First-principles data

freestanding (010)-oriented antipolar Pbca ZrO2 thin film with a thickness of 6 cation layers, indexed using lattice parameters 10.1, 5.3 and 5.1 Å, applied biaxial strain of +3%, nothing adsorbed | r2SCAN+rVV10 (remark: not checked against measurements; it may have no barrier to the lower form; only metastable) | mean bond length in cation plane 1 from each surface, averaged over both sides 2.060 Å | mean bond length in cation plane 2 from each surface, averaged over both sides 2.151 Å | mean bond length in cation plane 3 from each surface, averaged over both sides 2.165 Å